First-principles data

compound  space group  case  theory  result  experiment
BaSrTi2O6  I4mm, no. 107  niobium incorporated on the titanium sublattice, 1 of 6 replaced  GGA-PBE  cell parameter a 5.658 Å; unit cell dimension c 8.017 Å; mean dopant–neighbour distance over the 5 closest atoms 2.004 Å; relative variation of the volume per atom 0.116 %  -
Ti2NbN3  I4/mmm, no. 139  molybdenum incorporated on the niobium sublattice, 1 of 5 replaced  GGA-PBEsol  cell parameter a 3.017 Å; unit cell dimension c 12.78 Å; mean dopant–neighbour distance over the 6 closest atoms 2.157 Å; relative variation of the volume per atom -0.491 %  -
HfGe  P-3m1, no. 164  arsenic incorporated on the germanium sublattice, 5.56% As-doped  GGA-PBE  cell parameter a 3.524 Å; unit cell dimension c 7.650 Å; mean dopant–neighbour distance over the 3 closest atoms 2.522 Å; relative variation of the volume per atom -0.008 %  -
rock-salt NaBr  Fm-3m, no. 225  lithium incorporated on the sodium sublattice, 1 of 16 replaced  GGA-PBEsol  cell parameter a 5.902 Å; mean dopant–neighbour distance over the 6 closest atoms 2.845 Å; relative variation of the volume per atom -1.453 %  -
γ-LiAlO2  -  -  GGA-PBEsol  cell parameter a 5.165 Å; unit cell dimension c 6.251 Å; ρ 2.626 g cm⁻³; mean nearest-neighbor separation 1.804 Å; shortest interatomic distance d_min 1.760 Å  a = 5.169, c = 6.268 Å (γ, tetragonal), density = 2.56 g/cm³ (γ, theoretical density)
InGa2PSb2  Imm2, no. 44  -  GGA-PBEsol  cell parameter a 4.245 Å; b-axis lattice constant 4.281 Å; unit cell dimension c 18.10 Å; ρ 5.338 g cm⁻³; mean nearest-neighbor separation 2.561 Å; shortest interatomic distance d_min 2.457 Å  -
ZrSeTe  P-6m2  Sb substituting for Te, 12.5% Sb  rev-vdW-DF2  cell parameter a 3.742 Å; unit cell dimension c 13.47 Å; mean dopant–neighbour distance over the 3 closest atoms 3.042 Å; relative variation of the volume per atom -1.658 %  -
GeSi2N4  Pm, no. 6  antimony incorporated on the silicon sublattice (site 3 of 4), 25% Sb-doped  GGA-PBE  cell parameter a 8.465 Å; b-axis lattice constant 3.057 Å; unit cell dimension c 7.848 Å; mean dopant–neighbour distance over the 4 closest atoms 2.087 Å; relative variation of the volume per atom 7.979 %  -